DFT results

crystal; symmetry; method; remark; formation energy [eV per atom]
K2TeBr3Cl3; Cm; PBEsol+D3(BJ); -; -1.6
Cd2Zn3Se2Te3; R3m; DFT (PBEsol); -; -0.5
CdAl4As4S; R3m; r2SCAN meta-GGA; -; -0.7
HgP2; P-3m1; r2SCAN+rVV10; -; 0.0
ZrNi2Zn3; P6/mmm; r2SCAN meta-GGA; -; -0.4
SbSe2; C2/m; r2SCAN+rVV10; doubtful: it includes the strain energy of another functional's geometry; -0.2
K3Ta2NbO9; Cmmm; r2SCAN meta-GGA; -; -2.9
Mg4InSn; P4/mmm; DFT-LDA; doubtful: it includes the strain energy of another functional's geometry; -0.1
C4S6; P21/c; HSE06+D3(BJ); -; 0.2
Y2ZrInN; P4/mmm; SevenNet-0 (machine-learned potential); -; -1.0
Sb2GaN2As; P3m1; r2SCAN meta-GGA; -; 0.4
Sc4In2YN7; R3m; r2SCAN meta-GGA; -; -1.5
TiBC; P63/mmc; PET-OMat-S (machine-learned potential); -; -0.5
CaTlInBrCl3; Cm; DFT (PBEsol); -; -1.5
Ca3Mg; P63/mmc; DFT (PBEsol); -; 0.0
Zr2NiIn; P4/mmm; r2SCAN meta-GGA; -; -0.3
lutetium(III) telluride; P21/m; DFT (PBEsol); -; -1.3
C4Nb5Mo3; Cm; PET-MAD-S 1.6 (machine-learned potential); -; -0.4
TiWSi; I4mm; DFT (PBEsol); -; -0.4
divanadium hydride; I41/amd; SG4; -; -0.2
Au5InSb; P4/mmm; WC; -; 0.0
Mo3IrCuAl3; P3m1; PET-OMAD-S (machine-learned potential); -; -0.1
ordered Pt2Ge0.5Si0.5; P4/mmm; DFT-LDA; -; -0.6
La4Ga2Si5Ge; C2; SevenNet-0 (machine-learned potential); -; -0.7